Q: What does r²SCAN give for orthorhombic K3NaLa4O8 in #25?
A: The density is 4.71 g/cm3, the energy relative to competing phases is 36 meV per atom and the cohesive energy per atom is 5.46 eV atom⁻¹.